DFT results

BiCO3 in R-3m, #166 was studied in HSE06+D3, where its computed electronic band gap equals 2.6 eV.
Within DFT (PBEsol), AlB3P4 in R3m, #160 is found to have a frequency of the lowest Γ-point optical mode (negative values denote imaginary frequencies) of 97.11 cm-1.
Within SevenNet-l3i5 (machine-learned potential), GaIn2LaO6 in R-3, #148 is found to have a G_VRH of 51.04 GPa, a VRH-averaged elastic modulus E of 133.7 GPa, a C11 of 218.9 GPa, a C12 of 95.88 GPa, a C13 of 61.72 GPa and a C33 of 186.9 GPa.
Within DFT-LDA, In2SSn in I-42d, #122 is found to have a volume per atom of 30 Å^3/atom.
Within PET-OMat-S (machine-learned potential), Ir3MoTi4 in I4/mmm, #139 is found to have a volume per atom of 15 Å^3/atom.
As3GaIn3N in P3m1, #156 was studied in optB88-vdW (remark: without LO-TO splitting), where its highest-frequency Γ mode without LO–TO splitting equals 460 cm-1.
HgZnSe2 in Pmn21 was studied in mBJ (remark: doubtful), where its directional harmonic mean hole mass ⟨1/m_h*⟩⁻¹ equals 0.333 mₑ.
Pd4S in P-421c (+2.4% uniaxial strain along [100]) was studied in r2SCAN+SOC, where its volume per atom equals 15 Å^3/atom.
Within hybrid DFT (HSE06), CdPb2Se4Sn in R3m, #160 (uniaxial strain ε = -0.8% along [0001]) is found to have a frequency of the lowest Γ-point optical mode (negative values denote imaginary frequencies) of 31.36 cm-1.
AlB2Hf4Te in P-6m2, #187 was studied in LAK, where its density of states within about 0.2 eV of the Fermi energy equals 0.390 states/eV per atom.
Within AM05, NiP in Cmcm, #63 is found to have a density of states within about 0.2 eV of the Fermi energy of 0.401 states/eV per atom and an avg. Fermi velocity v_F of 6.450 10⁵ m/s.
Within DFT (r2SCAN), Hf2PtSi2 in Immm, #71 is found to have a frequency of the lowest Γ-point optical mode (negative values denote imaginary frequencies) of 106.8 cm-1.
Within r2SCAN+D3(BJ), CS14 in R-3m, #166 (4.5 GPa) is found to have a computed minimum direct band gap of 2.472 eV.
LuTi2Al2Ga2 in Imm2 was studied in PET-OMAD-S (machine-learned potential), where its transverse acoustic velocity v_T in polycrystalline form equals 2.852 km s⁻¹ and its Debye temperature Θ_D from the average sound velocity equals 366.4 K.
Within DFT-LDA, AsGa2In2P3 in P-4m2, #115 is found to have a heat of formation of -0.3 eV per atom.
CdHfN2 in R-3m, #166 was studied in DFT (r2SCAN), where its effective mass of electrons equals 0.42 mₑ.